DFT results

Compound & Space group & Theory & Remark & Enthalpy of formation [eV per atom] \\
\hline
Sn$_2$Si$_2$CGe$_3$ & Cmm2 & revTPSS & doubtful: it includes the strain energy of another functional's geometry & 0.30 \\
intermetallic NbPtCu$_4$ & F$\bar{4}$3m & MS2 & doubtful: it includes the strain energy of another functional's geometry & -0.18 \\
intermetallic V$_2$CuZn & Ama2 & RPA@r2SCAN & - & 0.15 \\
InAlWO6 & P-31c & DFT-LDA & doubtful: it includes the strain energy of another functional's geometry & -2.59 \\
Ti8Rh & I4/mmm & BEEF-vdW & - & -0.14 \\
ZrPtSb & Pnma & PET-OMat-S (machine-learned potential) & - & -0.75 \\
Sr$_2$Ag$_2$SeTeF$_2$ & Cmm2 & HSE & - & -2.13 \\
intermetallic Ni$_3$Cu$_7$ & Cm & PET-OMat-S (machine-learned potential) & - & 0.02 \\
BaVS$_2$H & P4/mmm & r²SCAN & - & -1.34 \\
CaSO & Imm2 & r²SCAN & - & -1.90 \\
CsLuCl2Br2 & R3m & MACE-MPA-0 (machine-learned potential) & - & -2.05 \\
PbMg$_2$S$_3$ (lead magnesium sulfide) & P3m1 & HSE & - & -1.10 \\
CsTlSe (cesium thallium selenide) & P4/nmm & GGA-PBEsol & - & -0.71 \\
C$_{10}$H$_6$Al$_2$F$_4$N$_4$ & C2/m & mBEEF & doubtful: it includes the strain energy of another functional's geometry & -0.64 \\
In$_2$Au$_4$SbBi & Fmmm & GGA-PBEsol & - & -0.08 \\
CaPb$_2$Te$_3$ (calcium lead telluride) & I4/mmm & SevenNet-l3i5 (machine-learned potential) & - & -0.82 \\
intermetallic Mo$_2$Fe$_3$Al & P4/mmm & GGA-PBEsol & - & -0.08 \\
PdNi$_5$B$_2$ (palladium nickel boride) & Immm & GGA-PBEsol & - & -0.19 \\
TiGeO$_4$ & Cm & MACE-MPA-0 (machine-learned potential) & - & -2.44 \\
Y8C2BiAs3 & Amm2 & BEEF-vdW & doubtful: it includes the strain energy of another functional's geometry & -0.79 \\
Ca2BiInS5 & Cmc21 & r²SCAN & - & -1.35 \\
HfAlN & P4/nmm & r²SCAN & - & -1.09 \\
intermetallic Ni$_2$Zn & Immm & r2SCAN-L & - & -0.12 \\
Sc$_4$Si$_5$Ge$_3$ & Cm & r²SCAN & - & -0.53 \\
intermetallic Lu$_3$Ru$_2$Al & P4/mmm & GGA-PBEsol & - & -0.44 \\
intermetallic MgIrLi$_2$ & I4/mmm & RPA@r2SCAN & doubtful: it includes the strain energy of another functional's geometry & -0.08 \\
LaPd$_3$B (lanthanum palladium boride) & Pm$\bar{3}$m & r²SCAN & - & -0.57 \\
Cs$_3$TeO$_3$F$_3$ & R3 & r2SCAN+D3(BJ) & doubtful: it includes the strain energy of another functional's geometry & -2.22 \\
Rb$_2$CdGeSe$_4$ & I$\bar{4}$ & GGA-PBEsol & - & -0.77 \\
In4GeSb2Se & I-42m & r²SCAN & - & -0.27 \\
cesium hexafluoroiridate(IV) & P$\bar{3}$m1 & SevenNet-l3i5 (machine-learned potential) & - & -2.25 \\
C$_6$H$_6$BIO$_2$ & P$\bar{1}$ & r²SCAN & doubtful: it includes the strain energy of another functional's geometry & -0.47 \\